First-principles data

Task: estimate the r2SCAN meta-GGA result for intermetallic Ti2Ni2Sn in Cmmm.
Answer: electrons per atom (filled shells, Ti 3d) 2.9, band centre from the Fermi level (filled shells, Ti 3d) -2.10 eV, electrons per atom (filled shells, Ni 3d) 8.8, band centre from the Fermi level (filled shells, Ni 3d) -2.55 eV, electrons per atom (filled shells, Sn 5s) 1.4 and band centre from the Fermi level (filled shells, Sn 5s) -8.06 eV

Q: What does HSE06 hybrid DFT give for strontium silver bromide (SrAg2Br4) in C2/m?
A: The calculated least direct gap is 3.47 eV and the calculated band gap with spin-orbit coupling is 3.43 eV.

Q: What does r2SCAN meta-GGA give for La2Pd4As3P in P-4m2?
A: The reflectance (450 nm) is 45 %, the reflectance (550 nm) is 44 %, the reflectance (633 nm) is 41 % and the reflectance (650 nm) is 41 %.

Task: estimate the r²SCAN+rVV10 result for bismuth titanium sulfide (BiTiS2) in P3m1.
Answer: reflectance (450 nm) 47 %, reflectance (550 nm) 41 %, reflectance (633 nm) 47 % and reflectance (650 nm) 47 %

Q: What does r²SCAN+U give for BaMn2TiSi2O10 in P2_1/m?
A: The electrons per atom (filled shells, Ba 5p) is 5.9, the band centre from the valence band top (filled shells, Ba 5p) is -11.03 eV, the electrons per atom (filled shells, Mn 3d) is 4.9, the band centre from the valence band top (filled shells, Mn 3d) is -3.49 eV, the electrons per atom (filled shells, Ti 3d) is 2.0 and the band centre from the valence band top (filled shells, Ti 3d) is -3.36 eV.

Q: What does r2SCAN meta-GGA give for intermetallic ScIrZn in Cmcm?
A: The volume is 16.7 Å³ per atom.

Q: What does r2SCAN meta-GGA give for SrCa2F7 in Cm?
A: The elastic constant (C44) is 40.3 GPa, the elastic constant (C55) is 43.0 GPa, the elastic constant (C66) is 35.3 GPa, the elastic constant (C15) is 8.7 GPa, the elastic constant (C25) is -4.3 GPa and the elastic constant (C35) is 8.1 GPa.

Task: estimate the r2SCAN meta-GGA result for intermetallic CoNiPt4 in P4/mmm.
Answer: interband ε2 (3 eV) 13 and interband ε2 (5 eV) 5.7

Q: What does r2SCAN meta-GGA give for Ca5Sn3F in I4/mcm?
A: The log moment slope with log volume is 1.49 and the hydrostatic bulk modulus is 41.6 GPa.

Q: What does r2SCAN meta-GGA give for Li2Ba2Pb7(P4O13)2(P2O7)2 in P-1?
A: The electrons per atom (filled shells, P 3p) is 1.1, the band centre from the valence band top (filled shells, P 3p) is -5.46 eV, the electrons per atom (filled shells, O 2p) is 5.0 and the band centre from the valence band top (filled shells, O 2p) is -2.92 eV.

Task: estimate the r²SCAN+rVV10 result for barium antimonide (Ba5Sb2) in C2/c.
Answer: effective density of valence states at 300 K 6.7e+19 per cm³, distance to the next valence band of its spin 0.00 eV and distance to the valence top of the other spin 0.09 eV

Q: What does r2SCAN meta-GGA give for intermetallic BaAg5Al2 in Immm?
A: The colour CIELAB (L*) is 90, the colour CIELAB (a*) is -1, the colour CIELAB (b*) is 10 and the colour CIELAB (C*) is 10.

Task: estimate the HSE06 hybrid DFT result for thallium scandium hafnium sulfide (Tl3Sc3HfS8) in R-3m.
Answer: calculated band gap 1.52 eV

Task: estimate the r2SCAN meta-GGA result for the 119Sn Mössbauer spectrum of intermetallic Pd2SnBi in Pbcm.
Answer: isomer shift against CaSnO3 or SnO2 (Sn) 1.97 mm/s, quadrupole splitting (Sn) -0.44 mm/s, field gradient Vzz (Sn) 5.10 ×10²¹ V/m² and field gradient's asymmetry (Sn) 0.55

Q: What does r2SCAN meta-GGA give for scandium cobalt platinum carbide (Sc2CoPtC) in P4/mmm?
A: The width of hyperbolic range is 0.00 eV and the mean interband ε2 from 800 to 2500 nm is 22.

Q: What does r2SCAN meta-GGA give for Y3NiAl2 in Pnma?
A: The states at the Fermi level is 0.73 per eV per atom.

Q: What does r2SCAN meta-GGA give for AgPd(BF4)F2 in P1?
A: The nearest neighbours (B–F) is 1.37 Å, the nearest neighbours (Pd–F) is 1.91 Å and the nearest neighbours (Ag–F) is 2.27 Å.

Task: estimate the r2SCAN meta-GGA result for intermetallic BaSr2Mg3 in P4/mmm.
Answer: states at the Fermi level 0.82 per eV per atom

Task: estimate the r²SCAN with spin–orbit coupling result for CrRhZnGa in F-43m.
Answer: orbital moments (spins along a, Cr) -0.008 μB

Q: What does r2SCAN meta-GGA give for intermetallic MgZrCoRh in P4mm?
A: The volume is 15.8 Å³ per atom.

Q: What does r2SCAN meta-GGA give for intermetallic TiZnBi in I4/mmm?
A: The bulk modulus is 71 GPa.

Q: What does r2SCAN meta-GGA give for Li4IrO5 in P-1?
A: The energy of formation is -1.69 eV per atom.

Task: estimate the r2SCAN meta-GGA result for Cr4InGaN2 in P-6m2.
Answer: resistivity times mean free path along worst axis 63.4 ×10⁻¹⁶ Ω m²

Q: What does r2SCAN meta-GGA give for intermetallic La5AuGa2 in I4/mcm?
A: The electrons per atom (filled shells, La 5d) is 2.2, the band centre from the Fermi level (filled shells, La 5d) is -1.36 eV, the electrons per atom (filled shells, La 4f) is 0.1, the band centre from the Fermi level (filled shells, La 4f) is -1.05 eV, the electrons per atom (filled shells, Au 5d) is 9.5 and the band centre from the Fermi level (filled shells, Au 5d) is -4.69 eV.

Task: estimate the r²SCAN+rVV10 result for the 121Sb Mössbauer spectrum of CdSb2H4F16 in P-1.
Answer: isomer shift against InSb (Sb) 9.88 mm/s, quadrupole coupling (Sb) 4.30 mm/s, field gradient Vzz (Sb) -9.82 ×10²¹ V/m² and field gradient's asymmetry (Sb) 0.68

Q: What does r2SCAN meta-GGA give for titanium phosphide (Ti2P) in Pnma?
A: The shear modulus is 92.8 GPa, the Young's modulus is 234 GPa, the Poisson ratio is 0.26, the density is 4.77 g/cm³, the hydrostatic bulk modulus is 162 GPa and the universal anisotropy index is 0.40.
When Ti2P (phase not stated) is measured, the density is 4.67 g/cm³ (X-ray).

Q: What does r2SCAN meta-GGA give for intermetallic YScPtZn in F-43m?
A: The wavelength (dip in reflectance) is 450 nm and the reflectance (dip in reflectance) is 24 %.

Q: What does r²SCAN shifted to the HSE06 gap give for strontium gadolinium rhodium oxide (Sr3GdRhO6) in R-3c?
A: The onset of direct absorption at 1 per μm is 4.07 eV, the calculated onset above band gap is 0.17 eV, the onset of direct absorption at 10 per μm is 4.35 eV, the direct absorption at 589 nm is 0.00 per μm and the efficiency of an ideal solar cell 0.5 μm thick by direct absorption is 0.0 %.

Q: What does r2SCAN meta-GGA give for intermetallic Ca2Cu9Zn3 in C222?
A: The colour CIELAB (L*) is 87, the colour CIELAB (a*) is 4, the colour CIELAB (b*) is 10 and the colour CIELAB (C*) is 11.

Task: estimate the r2SCAN meta-GGA result for PtCu4Au in Immm.
Answer: colour CIELAB (L*) 84, colour CIELAB (a*) -1, colour CIELAB (b*) 3 and colour CIELAB (C*) 3

Task: estimate the r2SCAN meta-GGA result for barium copper aluminum fluoride (Ba2Cu2AlF12) in P-1.
Answer: electron density of states mass 14 m_e, effective density of conduction states at 300 K 1.3e+21 per cm³, distance to the next conduction band of its spin 0.73 eV, hole mass 15 m_e, hole density of states mass 11 m_e and effective density of valence states at 300 K 9e+20 per cm³

Q: What does r²SCAN+U shifted to the HSE06 gap give for radium europium nickel oxide (RaEu2NiO5) in Immm?
A: The refractive index at 589 nm (along a) is 2.20, the refractive index at 589 nm (along b) is 2.36 and the refractive index at 589 nm (along c) is 2.48.